1. one Cs atom on free-standing monolayer 1H-WSe2 with O in place of one Se of the upper face, at the transition state for passing through: r2SCAN+rVV10 nearest-neighbour Cs–Se distance 2.84 Å, deformation energy, E_def, of the 2D sheet 7.85 eV
2. transition state for diffusion of N into the Si-terminated C49-TiSi2(021) surface, axes a < c < b, the most weakly bound atom of an adsorbed layer of 4.9 N atoms/nm² (4 per cell), with the others left on the surface, between its most stable site up to 2.37 Å deep and that 2.37 to 4.73 Å deep: rev-vdW-DF2 (remark: the real surface would probably be partly covered by its own adatoms) perpendicular height of nitrogen measured from the outermost atoms of the clean surface -1.46 Å, minimum N–Si interatomic distance 1.80 Å, minimum N–Ti interatomic distance 2.07 Å, distance from N to its nearest N neighbor in the adlayer 2.61 Å, q_Bader(N) -2.08 e
3. amorphous InGaO_x (In/Ga = 3/1), O atom (bonded to 3 In at 2.04 to 2.21 Å), defect-free, melt-quenched sample 8: LAK on r2SCAN geometries (remark: such values missed their lab check; a learned potential made the glass) C_Q(¹⁷O) 4.70 MHz
4. the gas-phase protolysis TiCp(OH)Cl2 + H2O → TiCp(OH)2Cl + HCl: transition-state theory with Eckart tunneling on CCSD(T)//ωB97X-D3(BJ) (remark: the same calculation in ωB97M-V missed its lab check on rates; its basis overbinds saddles with such heavy atoms, so the barrier is probably too low) log₁₀[k∞(100 °C)/(cm³ molec⁻¹ s⁻¹)] -19.6, log₁₀[k∞(200 °C)/(cm³ molec⁻¹ s⁻¹)] -18.5, log₁₀[k∞(300 °C)/(cm³ molec⁻¹ s⁻¹)] -17.8, log₁₀[k∞(400 °C)/(cm³ molec⁻¹ s⁻¹)] -17.3